First-principles data

Compound	Symmetry	System	Method	Result
NaC6	P6/mmm	-	DFT-r2SCAN	theoretical density 2.17 g/cm3; decomposition energy (negative if stable) 15 meV/atom; E_coh 6.67 eV per atom; electronic DOS g(E_F) 0.23 per eV per atom
BCuS2	Pna2_1, no. 33	-	r2SCAN+rVV10	magnetic moment per atom 0.0 Bohr magnetons per atom
BeCN2	I-42d	-	r2SCAN+rVV10	bulk elastic modulus 115 GPa
BeMn2Ni	P4/nmm, no. 129	-	DFT-r2SCAN	magnetic moment per atom 0.1 Bohr magnetons per atom
B12Sc3V2Y	P6/mmm, no. 191	-	DFT-r2SCAN	theoretical density 4.43 g/cm3; decomposition energy (negative if stable) 37 meV/atom; E_coh 6.34 eV per atom; electronic DOS g(E_F) 0.25 per eV per atom
cobalt(IV) oxide (CoO2)	Pa-3, no. 205	-	r2SCAN, harmonic	r2SCAN frequency of the lowest optical mode at Γ (negative values denote imaginary frequencies) 289 1/cm; maximum Γ-point phonon frequency ω_max (r²SCAN, no non-analytic term correction) 673 1/cm; lowest wavenumber of the cell-doubling phonons calculated with r2SCAN (negative if imaginary) 181 1/cm; frequency of the leading phonon instability in r²SCAN (negative, 0 if no mode is unstable) 0 1/cm; r²SCAN maximum phonon frequency ω_max 687 1/cm; ⟨ω_ph⟩ (r2SCAN) 469 1/cm
OsSb3Th	Pbcm, no. 57	gap: HSE06	r2SCAN, with independent particles	layer thickness d (OD = 3, λ = 193 nm) 41 nm; Re(ñ) of the film at 193 nm 1.72; film k at 193 nm 2.57
Ag2NbO6Sb	R-3, no. 148	-	DFT-r2SCAN	heat of formation -1.6 eV per atom